At the r2SCAN+U level, LuMnMoO4 [Imma] shows a magnetic moment of 0.00 Bohr magnetons per atom.
According to r2SCAN, tetragonal OScZn [P4/nmm, no. 129] has a magnetic moment of 0.00 Bohr magnetons per atom.
According to r2SCAN, orthorhombic Ir5Mn7 [Pmmm, no. 47] has a magnetic moment of 0.31 Bohr magnetons per atom.
According to r2SCAN, monoclinic BGeO5Sc [Cc, no. 9] has a magnetic moment of 0.00 Bohr magnetons per atom.